Simulation summary

According to r2SCAN+SOC, GaOs6Mn (P-6m2) has a density of states within about 0.2 eV of the Fermi level of 0.984 states/eV per atom.
According to OFR2, Al3SbAs2 (P-3m1) has a density of states within about 0.2 eV of the Fermi level of 0.323 states/eV per atom.
At the r2SCAN+rVV10 level, NbTi2SiGe5 (C2) (pressure: 2 GPa) shows a density of states within about 0.2 eV of the Fermi level of 0.305 states/eV per atom.
At the DFT-PBEsol level, YGdP2 (R-3m) shows a density of states within about 0.2 eV of the Fermi level of 0.116 states/eV per atom, a spin polarisation near the Fermi level of 16.80 % and a largest spin moment on one atom of 6.792 μB.